Calculated properties

[r²SCAN+rVV10] Cs2LaLuS4 [P-3m1]: magnetic moment per atom = 0.0 μB/atom